formula  space group  theory  result
LaY(AsO₄)₂  No. 82  r2SCAN  elastic constant (C16) 26.7 GPa
Ni₂CoV₃(PO₄)₆  No. 1  r2SCAN+U  electron density of states mass 19 m_e; effective density of conduction states at 300 K 2.1e+21 per cm³; distance to the next conduction band of its spin 0.00 eV; distance to the conduction bottom of the other spin 0.00 eV; hole density of states mass 13 m_e; effective density of valence states at 300 K 1.2e+21 per cm³
Sr₂CoGaN  No. 123  r2SCAN  field gradient Vzz (Sr) -8.77 ×10²¹ V/m²; field gradient's asymmetry (Sr) 0.79; quadrupole coupling size (Sr) 64.7 MHz; highest NQR line (Sr) 10.2 MHz; field gradient Vzz (Co) -3.25 ×10²¹ V/m²; field gradient's asymmetry (Co) 0.00
Rb₂HgSe₂  No. 72  r2SCAN+rVV10  electrons per atom (filled shells, Rb 4p) 6.0; band centre from the valence band top (filled shells, Rb 4p) -10.70 eV; electrons per atom (filled shells, Hg 5d) 10; band centre from the valence band top (filled shells, Hg 5d) -6.18 eV; electrons per atom (filled shells, Se 4p) 5.2; band centre from the valence band top (filled shells, Se 4p) -1.14 eV
TlSe-type InGaTe2  I4/mcm  r2SCAN+rVV10  states at the Fermi level 0.049 per eV per atom
BaSrZnAs₂  No. 36  HSE06  computed least direct gap 1.14 eV; computed band gap with spin-orbit coupling 1.10 eV
Bi2NiMnO6  C2/c  HSE06  sizes of the largest moments within atomic spheres (Mn) 2.72 μB; sizes of the largest moments within atomic spheres (Ni) 1.69 μB
Nb₃IBr₇  No. 156  HSE06  computed least direct gap 1.22 eV
RbAlSi₃O₈  No. 2  r2SCAN  electron mass (at 17° from the normal to the bc plane) 0.49 m_e; electron mass (across that direction) 0.50 m_e
Sr₂NiGa₃  No. 25  r2SCAN  field gradient Vzz (Ni) 1.70 ×10²¹ V/m²; field gradient's asymmetry (Ni) 0.23; quadrupole coupling size (Ni) 6.66 MHz; highest NQR line (Ni) 3.36 MHz
Ca₈Cu₂Zn  No. 8  r2SCAN  nearest neighbours (Ca–Cu) 2.99 Å; nearest neighbours (Ca–Zn) 3.17 Å
Li₆Eu₂P₅  No. 139  r2SCAN  formation energy -0.97 eV/atom
Y₃Sn₅Bi₂  No. 65  r2SCAN+rVV10  interband ε2 (3 eV) 13; interband ε2 (5 eV) 6.6
LaScIn  P4/nmm  r2SCAN  elastic constant (C11) 75.4 GPa; elastic constant (C12) 25.4 GPa; elastic constant (C13) 47.4 GPa; elastic constant (C33) 65.8 GPa; elastic constant (C44) 11.3 GPa; elastic constant (C66) 43.7 GPa
C4H8CuF2N2O2  P21/c  r2SCAN+rVV10  electron mass (at 18° from the normal to the ab plane) 39 m_e
Pd2AuZn9  P4/mmm  r2SCAN  width of hyperbolic range 0.00 eV; mean interband ε2 from 800 to 2500 nm 17
Y₅Rh₂Cu  No. 140  r2SCAN  field gradient Vzz (Rh) -6.17 ×10²¹ V/m²; field gradient's asymmetry (Rh) 0.32; field gradient Vzz (Cu) -0.06 ×10²¹ V/m²; field gradient's asymmetry (Cu) 0.00; quadrupole coupling size (Cu) 0.340 MHz; highest NQR line (Cu) 0.170 MHz
YIrGa₂  No. 63  r2SCAN  mean Bader basin volume (Y) 15.0 Å³; mean Bader basin volume (Ir) 24.6 Å³; mean Bader basin volume (Ga) 16.7 Å³
Hf₅CuSn₃  No. 193  r2SCAN  states at the Fermi level per eV per atom of its element (Hf 5d) 1.14; states at the Fermi level per eV per atom of its element (Cu 3d) 0.12; states at the Fermi level per eV per atom of its element (Sn 5s) 0.016; states at the Fermi level per eV per atom of its element (Sn 5p) 0.12
Ca₂Ag₃  No. 166  r2SCAN  plasma frequency 4.79 eV; rms Fermi velocity 7.36 ×10⁵ m/s; resistivity times mean free path 16.6 ×10⁻¹⁶ Ω m²; lowest plasma frequency 4.70 eV; highest plasma frequency 4.98 eV; resistivity times mean free path along best axis 16.5 ×10⁻¹⁶ Ω m²
HgSb2  I41/amd  r2SCAN+rVV10  states at Fermi level with spin-orbit coupling 0.35 per eV per atom
Mg5NiZn4  P4/mmm  r2SCAN  colour CIELAB (L*) 92; colour CIELAB (a*) 0.00; colour CIELAB (b*) 2; colour CIELAB (C*) 2
Sc₄GaSnN₂  No. 187  r2SCAN  mean Bader basin volume (Sc) 10.7 Å³; mean Bader basin volume (Ga) 27.7 Å³; mean Bader basin volume (Sn) 30.4 Å³; mean Bader basin volume (N) 14.9 Å³
CaAu₂Ge  No. 63  HSE06  computed band gap 0.00 eV